Calculated properties

CdBeO₂ (space group I4̄2d) (uniaxially strained by +1% along [100]) was studied in PBEsol on HSE06 bands with spin–orbit coupling, where its directionally averaged electron mobility at 300 K equals 113.3 cm²/Vs, its electron mobility parallel to the applied stress at 300 K equals 125.2 cm²/Vs and its average μe perpendicular to the stress direction at T = 300 K equals 107.4 cm²/Vs. Within PBEsol on HSE06 bands with spin–orbit coupling, Zn₂STe (space group P3m1) (uniaxially strained by -1.5% along [0001]) is found to have a directionally averaged electron mobility at 300 K of 396.5 cm²/Vs, an electron mobility parallel to the applied stress at 300 K of 443.3 cm²/Vs, an average μe perpendicular to the stress direction at T = 300 K of 373.2 cm²/Vs, an orientation-averaged mobility of holes at 300 K of 137.1 cm²/Vs, a μh along the stress axis at 300 K of 30.60 cm²/Vs and an average μh normal to the stress axis at 300 K of 190.4 cm²/Vs. Within PBEsol on HSE06 bands with spin–orbit coupling, zinc-blende BeSe (space group F4̄3m) ((111) plane strained biaxially by -1.2%) is found to have a directionally averaged electron mobility at 300 K of 541.0 cm²/Vs, an average electron mobility in the strained plane at 300 K of 535.5 cm²/Vs, an out-of-plane component of the electron mobility μn under in-plane strain (300 K) of 551.8 cm²/Vs, an orientation-averaged mobility of holes at 300 K of 345.8 cm²/Vs, a mean in-plane hole mobility at 300 K (plane of strain) of 440.6 cm²/Vs and an out-of-plane hole mobility at 300 K (normal to the strain plane) of 156.0 cm²/Vs. As measured, CdSe (F-43m) has an electron mobility of 500 cm²/(V s) (β, single crystal, 300 K, largest measured, nearly pure) and a hole mobility of 10 cm²/(V s) (zincblende, intrinsic). Within PBEsol on HSE06 bands with spin–orbit coupling, zinc-blende CdSe (space group F-43m) is found to have a directionally averaged electron mobility at 300 K of 755.3 cm²/Vs, an average electron mobility in the strained plane at 300 K of 755.3 cm²/Vs, an out-of-plane component of the electron mobility μn under in-plane strain (300 K) of 755.3 cm²/Vs, an orientation-averaged mobility of holes at 300 K of 47.43 cm²/Vs, a mean in-plane hole mobility at 300 K (plane of strain) of 47.43 cm²/Vs and an out-of-plane hole mobility at 300 K (normal to the strain plane) of 47.43 cm²/Vs. Pt₂Ti₂GeSi (space group R3m) (uniaxially strained by -2.25% along [0001]) was studied in PBEsol on HSE06 bands with spin–orbit coupling, where its directionally averaged electron mobility at 300 K equals 101.9 cm²/Vs, its electron mobility parallel to the applied stress at 300 K equals 102.2 cm²/Vs, its average μe perpendicular to the stress direction at T = 300 K equals 101.8 cm²/Vs, its orientation-averaged mobility of holes at 300 K equals 126.0 cm²/Vs, its μh along the stress axis at 300 K equals 224.2 cm²/Vs and its average μh normal to the stress axis at 300 K equals 76.95 cm²/Vs. Experimentally, CdTe (F-43m) has a hole mobility of 100 cm²/(V s) (300 K, undoped). Experimentally, unstrained CdTe (F-43m) has an electron mobility of 1000 cm²/(V s) (298 K). Within PBEsol on HSE06 bands with spin–orbit coupling, CdTe (uniaxially strained by +0.5% along [111]) is found to have a directionally averaged electron mobility at 300 K of 1207 cm²/Vs, an electron mobility parallel to the applied stress at 300 K of 1209 cm²/Vs, an average μe perpendicular to the stress direction at T = 300 K of 1205 cm²/Vs, an orientation-averaged mobility of holes at 300 K of 91.46 cm²/Vs, a μh along the stress axis at 300 K of 74.55 cm²/Vs and an average μh normal to the stress axis at 300 K of 99.91 cm²/Vs. SnSi₅ (space group P3m1) ((0001) plane strained biaxially by +1.5%) was studied in PBEsol on HSE06 bands with spin–orbit coupling, where its directionally averaged electron mobility at 300 K equals 393.0 cm²/Vs, its average electron mobility in the strained plane at 300 K equals 471.0 cm²/Vs, its out-of-plane component of the electron mobility μn under in-plane strain (300 K) equals 236.9 cm²/Vs, its orientation-averaged mobility of holes at 300 K equals 1938 cm²/Vs, its mean in-plane hole mobility at 300 K (plane of strain) equals 2683 cm²/Vs and its out-of-plane hole mobility at 300 K (normal to the strain plane) equals 448.2 cm²/Vs. Be₂SSe (space group P4̄m2) was studied in PBEsol on HSE06 bands with spin–orbit coupling (remark: doubtful), where its directionally averaged electron mobility at 300 K equals 618.4 cm²/Vs, its electron mobility in the ab plane at 300 K equals 528.7 cm²/Vs, its electron mobility (∥ c, 300 K) equals 797.6 cm²/Vs, its orientation-averaged mobility of holes at 300 K equals 228.9 cm²/Vs, its μh in the basal plane at 300 K equals 243.3 cm²/Vs and its μh (∥ c, 300 K) equals 200.1 cm²/Vs. AlBN₂ (space group P4̄m2) was studied in PBEsol on HSE06 bands with spin–orbit coupling, where its directionally averaged electron mobility at 300 K equals 663.4 cm²/Vs, its electron mobility in the ab plane at 300 K equals 779.7 cm²/Vs, its electron mobility (∥ c, 300 K) equals 430.8 cm²/Vs, its orientation-averaged mobility of holes at 300 K equals 93.64 cm²/Vs, its μh in the basal plane at 300 K equals 106.7 cm²/Vs and its μh (∥ c, 300 K) equals 67.47 cm²/Vs. AlAuHf (space group F4̄3m) ((001) plane strained biaxially by +0.5%) was studied in PBEsol on HSE06 bands with spin–orbit coupling, where its directionally averaged electron mobility at 300 K equals 363.1 cm²/Vs, its average electron mobility in the strained plane at 300 K equals 372.8 cm²/Vs and its out-of-plane component of the electron mobility μn under in-plane strain (300 K) equals 343.6 cm²/Vs. Within PBEsol on HSE06 bands with spin–orbit coupling, beta-BeO ((001) plane strained biaxially by +1.2%) is found to have a directionally averaged electron mobility at 300 K of 425.1 cm²/Vs, an average electron mobility in the strained plane at 300 K of 407.2 cm²/Vs and an out-of-plane component of the electron mobility μn under in-plane strain (300 K) of 460.9 cm²/Vs. Within PBEsol on HSE06 bands with spin–orbit coupling, BeS (space group P4₂/mnm) (uniaxially strained by -0.5% along [001]) is found to have a directionally averaged electron mobility at 300 K of 389.3 cm²/Vs, an electron mobility parallel to the applied stress at 300 K of 349.2 cm²/Vs, an average μe perpendicular to the stress direction at T = 300 K of 409.3 cm²/Vs, an orientation-averaged mobility of holes at 300 K of 112.6 cm²/Vs, a μh along the stress axis at 300 K of 78.67 cm²/Vs and an average μh normal to the stress axis at 300 K of 129.5 cm²/Vs. ZnMgO₂ (space group P4̄m2) (uniaxially strained by +1% along [001]) was studied in PBEsol on HSE06 bands with spin–orbit coupling, where its directionally averaged electron mobility at 300 K equals 217.6 cm²/Vs, its electron mobility parallel to the applied stress at 300 K equals 216.1 cm²/Vs and its average μe perpendicular to the stress direction at T = 300 K equals 218.3 cm²/Vs. When ZnO (phase not stated) is measured, the electron mobility is 205 cm²/(V s) (single crystal, 1e+17 carriers per cm³, 298 K, n-type, undoped, as-grown from gas phase). Within PBEsol on HSE06 bands with spin–orbit coupling, ZnO (space group I4cm) ((110) plane strained biaxially by -1.5%) is found to have a directionally averaged electron mobility at 300 K of 190.4 cm²/Vs, an average electron mobility in the strained plane at 300 K of 181.4 cm²/Vs and an out-of-plane component of the electron mobility μn under in-plane strain (300 K) of 208.4 cm²/Vs. CaS (space group P6₃/mmc) was studied in PBEsol on HSE06 bands with spin–orbit coupling, where its directionally averaged electron mobility at 300 K equals 51.35 cm²/Vs, its electron mobility in the ab plane at 300 K equals 56.46 cm²/Vs, its electron mobility (∥ c, 300 K) equals 41.14 cm²/Vs, its electron mobility parallel to the applied stress at 300 K equals 56.46 cm²/Vs and its average μe perpendicular to the stress direction at T = 300 K equals 48.80 cm²/Vs. Within PBEsol on HSE06 bands with spin–orbit coupling, ZnMgSSe (space group R3m) ((101̄0) plane strained biaxially by -2.4%) (remark: doubtful) is found to have a directionally averaged electron mobility at 300 K of 442.8 cm²/Vs, an average electron mobility in the strained plane at 300 K of 420.1 cm²/Vs, an out-of-plane component of the electron mobility μn under in-plane strain (300 K) of 488.3 cm²/Vs, an orientation-averaged mobility of holes at 300 K of 55.03 cm²/Vs, a mean in-plane hole mobility at 300 K (plane of strain) of 63.19 cm²/Vs and an out-of-plane hole mobility at 300 K (normal to the strain plane) of 38.72 cm²/Vs.